the gas-phase dissociative electron attachment e⁻ + AlMe2(SH) → AlMe(SH)⁻ + CH3 | PBE0-D3(BJ)//ωB97X-D3(BJ) (remark: not checked against measurements) | thermochemical threshold at 0 K: 2.05 eV
the gas-phase dissociative electron attachment e⁻ + SnH2Br → SnH2 + Br⁻ | r²SCAN-D4//ωB97X-D3(BJ) (remark: not checked against measurements) | thermochemical threshold at 0 K: -0.77 eV
gas-phase ion-pair formation e⁻ + YH(vinyl)2 → Y(vinyl)2⁺ + H⁻ + e⁻ | B2GP-PLYP-D3(BJ)//ωB97X-D3(BJ) (remark: not checked against measurements) | thermochemical threshold at 0 K: 7.84 eV
electron-impact ion-pair formation from gas-phase CoI₃ giving CoI₂⁺ and I⁻ | PBE0-D3(BJ)//ωB97X-D3(BJ) (remark: not checked against measurements; a ground state's spin is unsure) | thermochemical threshold at 0 K: 7.30 eV
gas-phase dissociative electron attachment e⁻ + Mo(NtBu)H → MoH⁻ + NtBu | CCSD(T)//ωB97X-D3(BJ) (remark: not checked against measurements; some of this molecule's thresholds have a large triples correction; a ground state's spin is unsure; spin-contaminated) | thermochemical threshold at 0 K: 3.76 eV
gas-phase ion-pair dissociation e⁻ + SiCl₃(OCH₂CF₃) → SiCl₂(OCH₂CF₃)⁺ (rearranged) + Cl⁻ + e⁻ | ωB97M-V//ωB97X-D3(BJ) (remark: not checked against measurements) | thermochemical threshold at 0 K: 7.81 eV
gas-phase dissociative ionization e⁻ + Mo(O)MeCl → MoMeCl⁺ + O + 2 e⁻ | PBE0-D3(BJ)//ωB97X-D3(BJ) (remark: not checked against measurements) | thermochemical threshold at 0 K: 14.45 eV
electron-attachment-induced cleavage of vapor-phase RuF₂ into neutral RuF and the atomic fluorine anion | PBE0-D3(BJ)//ωB97X-D3(BJ) (remark: not checked against measurements) | thermochemical threshold at 0 K: 1.93 eV
gas-phase dissociative ionization e⁻ + AlH2(iPr) → AlH(iPr)⁺ + H + 2 e⁻ | B2GP-PLYP-D3(BJ)//ωB97X-D3(BJ) (remark: not checked against measurements) | thermochemical threshold at 0 K: 9.87 eV
gas-phase dissociative ionization e⁻ + SiMe3(OEt) → SiMe2(OEt)⁺ + CH3 + 2 e⁻ | r²SCAN-D4//ωB97X-D3(BJ) (remark: not checked against measurements) | thermochemical threshold at 0 K: 9.64 eV
the gas-phase dissociative ionization e⁻ + TaCl3(NMe2) → TaCl3 + NMe2⁺ + 2 e⁻ | B2GP-PLYP-D3(BJ)//ωB97X-D3(BJ) (remark: not checked against measurements; a ground state's spin is unsure; the ion is taken intact, though it has a lower isomer) | thermochemical threshold at 0 K: 12.76 eV
gas-phase DEA channel SnCl₃(NCO) + e⁻ → SnCl₃ + NCO⁻ | ωB97M-V//ωB97X-D3(BJ) (remark: not checked against measurements) | thermochemical threshold at 0 K: -0.01 eV